compound & symmetry & functional & result \\
\hline
LuB3C3 & P-62m & the study of doping limits (r2SCAN, against HSE06's band edges) & p-type doping limit above the VBM 0.41 eV; n-type doping limit below the CBM -0.93 eV \\
Ba3GeO & Imma & r2SCAN+rVV10 & V/N 30.4 Å³ per atom \\